Ca3SrO12 (space group C2) by DFT-PBEsol → m_h* (harmonic average over directions) 2.095 m0, optical transition energy (median) 9.748 eV
AgScBa2O4 (space group P4/mmm) by mBJ → m_h* (harmonic average over directions) 1.162 m0